orthorhombic Al2Cu13S16Sn (Pmm2, No. 25), (011) surface plane | DFT (r2SCAN) | surface energy per unit area 0.4 J/m2
HfSiAs (P4/nmm), (001) surface | DFT (r2SCAN) | surface energy per unit area 0.8 J/m2